At the DFT-r2SCAN level, MnF3 (space group Pm-3m) shows a formation energy of -2.84 eV/atom. As measured, MnF3 (C2/c) has a formation enthalpy of -1071 kJ/mol (298.15 K).

According to DFT-r2SCAN, Cu₂Ba₂Se₃ (space group R3̄m, No. 166) has a formation energy of -1.32 eV/atom.

At the DFT-r2SCAN level, AlBe₂₀Fe₂₀Si₁₉ (space group P4, No. 75) shows a formation energy of -0.24 eV/atom.

According to r2SCAN+rVV10, IrRuSe₄ (space group P2₁/m, No. 11) has a formation energy of -0.43 eV/atom.